- SrCrO4 in I41/a: GGA-PBEsol lowest optical phonon at the zone centre (negative if imaginary) 86.87 cm⁻¹
- rhombohedral ordered Mg1.5Zn1.5La in #160: GGA-PBEsol lowest optical phonon at the zone centre (negative if imaginary) 65.10 cm⁻¹
- orthorhombic Hf6Fe5Co in #71: r²SCAN lowest optical phonon at the zone centre (negative if imaginary) 85.57 cm⁻¹
- Ti2Pd2In in P4/mbm: PET-MAD-S 1.6 (machine-learned potential) lowest optical phonon at the zone centre (negative if imaginary) 71.09 cm⁻¹
- tetragonal La2Y4Sn3O2 in #139: MACE-MPA-0 (machine-learned potential) lowest optical phonon at the zone centre (negative if imaginary) 48.85 cm⁻¹
- cubic Ti3Ir in #225: GGA-PBEsol lowest optical phonon at the zone centre (negative if imaginary) 176.8 cm⁻¹
- trigonal GaAl2N2P in #156: PET-OMAD-S (machine-learned potential) lowest optical phonon at the zone centre (negative if imaginary) 123.1 cm⁻¹
- Y3Pt2AgIn3 in P-62m: GGA-PBEsol lowest optical phonon at the zone centre (negative if imaginary) 79.14 cm⁻¹
- cubic Mn3Co in #225: GGA-PBEsol (remark: doubtful) lowest optical phonon at the zone centre (negative if imaginary) 236.1 cm⁻¹
- tetragonal TaNi2Al5 in #139: PET-OMat-S (machine-learned potential) lowest optical phonon at the zone centre (negative if imaginary) 124.8 cm⁻¹
- Ag2SiAs2 in I-42d: MACE-MPA-0 (machine-learned potential) lowest optical phonon at the zone centre (negative if imaginary) -36.35 cm⁻¹
- KLiRhF6 in P312: SevenNet-0 (machine-learned potential) lowest optical phonon at the zone centre (negative if imaginary) 72.65 cm⁻¹
- rhombohedral Au3In3Sn in #148: GGA-PBEsol lowest optical phonon at the zone centre (negative if imaginary) 23.41 cm⁻¹
- NbNi in P4/mmm: PET-OMat-S (machine-learned potential) lowest optical phonon at the zone centre (negative if imaginary) 177.9 cm⁻¹
- monoclinic AuAg5Zn6 in #12: PET-MAD-S 1.6 (machine-learned potential) (remark: doubtful) lowest optical phonon at the zone centre (negative if imaginary) 22.28 cm⁻¹
- tetragonal TaV5W4 in #123: PET-MAD-S 1.6 (machine-learned potential) lowest optical phonon at the zone centre (negative if imaginary) 48.51 cm⁻¹
- monoclinic Y5ScN6 in #12: GGA-PBEsol lowest optical phonon at the zone centre (negative if imaginary) 113.0 cm⁻¹
- rhombohedral Co4NiAl3 in #160: PET-OMat-S (machine-learned potential) lowest optical phonon at the zone centre (negative if imaginary) 63.11 cm⁻¹
- trigonal Sr6Pt2Au in #162: PET-MAD-S 1.6 (machine-learned potential) lowest optical phonon at the zone centre (negative if imaginary) 46.77 cm⁻¹
- orthorhombic Cu3BiS4 in #31: PET-OMAD-S (machine-learned potential) lowest optical phonon at the zone centre (negative if imaginary) -60.33 cm⁻¹
- TaPt in Pmma: PET-OMat-S (machine-learned potential) lowest optical phonon at the zone centre (negative if imaginary) 45.70 cm⁻¹
- rhombohedral Ca4La in #166: GGA-PBEsol lowest optical phonon at the zone centre (negative if imaginary) 36.41 cm⁻¹
- trigonal CrV2MoN4 in #156: GGA-PBEsol lowest optical phonon at the zone centre (negative if imaginary) 157.5 cm⁻¹
- trigonal Al2BPAs2 in #156: GGA-PBEsol lowest optical phonon at the zone centre (negative if imaginary) 60.77 cm⁻¹
- trigonal Y3AsS2 in #164: PET-OMAD-S (machine-learned potential) lowest optical phonon at the zone centre (negative if imaginary) 107.2 cm⁻¹
- tetragonal ordered NiGa0.8Al0.2 in #123: GGA-PBEsol lowest optical phonon at the zone centre (negative if imaginary) 74.76 cm⁻¹
- Cd4ZnSTe4 in Imm2: Stillinger-Weber (force field) lowest optical phonon at the zone centre (negative if imaginary) 41.34 cm⁻¹
- Sc4NS in C2/m: PET-OMat-S (machine-learned potential) lowest optical phonon at the zone centre (negative if imaginary) 156.1 cm⁻¹
- rhombohedral Sc4HfN4 in #166: r²SCAN lowest optical phonon at the zone centre (negative if imaginary) 99.81 cm⁻¹
- hexagonal AuCoS2 in #194: SevenNet-l3i5 (machine-learned potential) lowest optical phonon at the zone centre (negative if imaginary) 43.44 cm⁻¹
- orthorhombic FrZnI3 in #36: GGA-PBEsol lowest optical phonon at the zone centre (negative if imaginary) 18.92 cm⁻¹, mean electronic relative permittivity 3.953, long-wavelength refractive index (mean over directions) 1.988
- monoclinic Sc2MnC2 in #12: MACE-MPA-0 (machine-learned potential) lowest optical phonon at the zone centre (negative if imaginary) 62.88 cm⁻¹